First-principles data

At the DFT (PBEsol) level, SrAgO2 (P4/mmm) (remark: doubtful: it relaxed to a cell whose proportions differ from the given one's by over 8%) shows a Debye temperature from elastic constants of 386.1 K.

At the MACE-MPA-0 (machine-learned potential) level, Rb4GeO4 (P-1) shows a Debye temperature from elastic constants of 179.3 K.

According to DFT (PBEsol), MgLa3Al (Cmcm) has a Debye temperature from elastic constants of 206.3 K.

According to DFT (PBEsol), CoTeO3 (Pnma) (remark: not the ground state) has a Debye temperature from elastic constants of 412.6 K.

According to MACE-MPA-0 (machine-learned potential), SrCaCo4Ga3B (C2) has a Debye temperature from elastic constants of 278.6 K.

According to hybrid DFT (HSE06), Mg4Zn4SeTe7 (Pmm2) has a Debye temperature from elastic constants of 212.7 K.

According to DFT (r2SCAN), MgP2 (Pna2_1) has a Debye temperature from elastic constants of 408.0 K.

At the DFT (PBEsol) level, Sc6BiSe3 (P2_1/m) shows a Debye temperature from elastic constants of 285.7 K.

According to MACE-MPA-0 (machine-learned potential), ScNi2Pt3 (Cmmm) has a Debye temperature from elastic constants of 285.6 K.

According to DFT (PBEsol), BaAl2S4 (Cccm) has a Debye temperature from elastic constants of 289.4 K.

At the DFT (PBEsol) level, Sc3Te4 (C2/m) shows a Debye temperature from elastic constants of 250.3 K.

According to DFT (r2SCAN), Cd2HgZn3Te6 (P31m) has a Debye temperature from elastic constants of 182.4 K.

According to DFT (r2SCAN), ZnSiSbAs (I2_12_12_1) has a Debye temperature from elastic constants of 324.8 K.

At the PET-OMAD-S (machine-learned potential) level, Ta3Ir2PdGaIn2 (Amm2) shows a Debye temperature from elastic constants of 303.5 K.

According to DFT (PBEsol), Sr2SiO4 (Fddd) has a Debye temperature from elastic constants of 365.8 K.

According to hybrid DFT (HSE06), TiNb2Ge6 (C222) has a Debye temperature from elastic constants of 516.1 K.

According to DFT (PBEsol), CsGaP (Immm) has a Debye temperature from elastic constants of 191.2 K.

According to DFT (PBEsol), WNiAl (Cmmm) has a Debye temperature from elastic constants of 359.9 K.

At the DFT (PBEsol) level, TiCoGe (Pnma) shows a Debye temperature from elastic constants of 474.9 K.

According to MACE-MPA-0 (machine-learned potential), Mg4ZrTi3O12 (P-1) has a Debye temperature from elastic constants of 724.2 K.

At the PET-MAD-S 1.6+D3(BJ) (machine-learned potential) level, ScIn2Al2N5 (Cm) shows a Debye temperature from elastic constants of 540.7 K.

At the DFT (PBEsol) level, CaLaCuTe3 (P21/m) shows a Debye temperature from elastic constants of 164.6 K.

According to PET-OMat-S (machine-learned potential), Mn2PtNi6 (C2/m) has a Debye temperature from elastic constants of 440.9 K.

At the MACE-MPA-0 (machine-learned potential) level, MnNiSe3 (R-3) (remark: not the ground state) shows a Debye temperature from elastic constants of 254.9 K.

At the DFT (PBEsol) level, ScNbO4 (C2/c) shows a Debye temperature from elastic constants of 495.2 K.

According to DFT (r2SCAN), YSeS (P1) has a Debye temperature from elastic constants of 289.5 K.

According to DFT (PBEsol), VPd2Au (R3m) has a Debye temperature from elastic constants of 277.9 K.

According to DFT (PBEsol), CaPtGe (Imm2) has a Debye temperature from elastic constants of 273.7 K.

According to DFT (PBEsol), ordered Ba0.8Ca0.2Te (R-3m) has a Debye temperature from elastic constants of 184.4 K.

At the DFT (r2SCAN) level, CsRbH2Br2Cl2 (C2) shows a Debye temperature from elastic constants of 140.9 K.

At the DFT (PBEsol) level, Ca2Ge3O8 (C2/m) shows a Debye temperature from elastic constants of 533.6 K.

At the PET-OMat-S (machine-learned potential) level, SrCaMg2Ag4 (Pmm2) shows a Debye temperature from elastic constants of 178.2 K.